First-principles data

[GGA-PBE] ordered Mg0.75Zn0.25Se (space group P-43m, #215): bulk modulus B_0 = 48 GPa
[GGA-PBEsol] In2GaAl3N6 (space group Cm, #8), -2.25% biaxial (001) strain at constant perpendicular cell length: electron effective mass = 0.22 mₑ
[SevenNet-l3i5 (machine-learned potential)] Cu3Zn (space group Pm-3m, #221): frequency of the lowest Γ-point optical mode (negative values denote imaginary frequencies) = 158.5 cm⁻¹
[GGA-PBE] Al2TeSe (space group Fmmm): formation energy = -0.29 eV/atom
[LDA] SbNiTe3 (space group C2/m, #12), at 4.5 gigapascals: mean atomic volume = 24.4 A^3/atom
[SCAN] VPtSi (space group F-43m): average DOS within approximately ±0.2 eV of the Fermi level = 0.542 states/eV per atom, ⟨v_F⟩ = 2.290 10⁵ m/s, spin polarization near E_F = 100 %, max. atomic spin moment m_s = 1.028 Bohr magnetons
[r²SCAN] ordered Sn0.1Ge0.9 (space group R3m, #160), -3.6% strain applied along the [1-100] axis (remark: doubtful: the k-mesh, or the interpolation on it, may be too coarse): average DOS within approximately ±0.2 eV of the Fermi level = 0.035 states/eV per atom
[PET-OMAD-S (machine-learned potential)] HfAs (space group Fm-3m, #225): bulk modulus B_0 = 133 GPa